Formula & Symmetry & Method & Result \\
\hline
Cu2MgSnTe4 & I-42m & HSE06 hybrid DFT & calculated E$_g$ (direct) 0.93 eV \\
S$_4$Sn$_3$ & C2/m, #12 & HSE06 hybrid DFT & calculated E$_g$ (direct) 1.95 eV; bandgap calculated with spin–orbit coupling (SOC) 1.86 eV \\